[DFT-PBEsol] molybdenum tungsten oxide MoWO6 in P4mm: E_f = -2.10 eV atom⁻¹
[DFT-r2SCAN] zirconium indium silicide Zr2InSi in P63/mmc: E_f = -0.50 eV atom⁻¹
[rev-vdW-DF2] tin zinc sulfide SnZn3S4 in Pm: E_f = -0.65 eV atom⁻¹
[PBE+D3(BJ)] indium gallium telluride InGa3Te4 in P3m1: E_f = -0.29 eV atom⁻¹
[DFT-PBE] SnGeSi2O8 in Cmm2: E_f = -2.04 eV atom⁻¹
[PET-MAD-S 1.6 (machine-learned potential)] thorium ruthenium silicide ThRu3Si2 in P6/mmm: E_f = -0.76 eV atom⁻¹
[PBE+D3(BJ)] selenium monosulfide (SeS) in P1, P1-ordered, unlike-pair fraction 33%: E_f = -0.02 eV atom⁻¹
[PET-OMat-S (machine-learned potential)] strontium zirconium bismuth chloride Sr2Zr2Bi3Cl3 in Amm2: E_f = -1.07 eV atom⁻¹
[revPBE] BiSbSe2Te in R3m (remark: doubtful: it includes the strain energy of another functional's geometry): E_f = -0.23 eV atom⁻¹
[PET-OMat-S (machine-learned potential)] manganese cobalt gold phosphide Mn2CoAuP2 in Pmn21: E_f = -0.17 eV atom⁻¹
[PBE+D3(BJ)] CsLuC2O6 in C2/c: E_f = -2.15 eV atom⁻¹
[DFT (LDA)] hafnium cadmium tin carbide Hf4CdSnC2 in P-6m2: E_f = -0.76 eV atom⁻¹